Calculated properties

According to HSE06, Ga-site Mg next to Ga-site Mg in alpha-GaN (charge -1, spin 1/2, about Cs symmetry, nucleus: Ga with 4 N at 1.93 to 1.96 Å, 4.96 Å from the atom with the most spin, mean of 2 alike) has a ⁶⁹Ga nuclear quadrupole coupling eQV_zz/h of -5.73 MHz, an EFG asymmetry (Vxx − Vyy)/Vzz of 0.05, a N↑ − N↓ in the atom's Voronoi cell of 0.001 electrons, a p-orbital spin population in the atom's PAW sphere of 0.001 electrons and a d contribution to the site's PAW-sphere spin magnetisation of 0.001 electrons.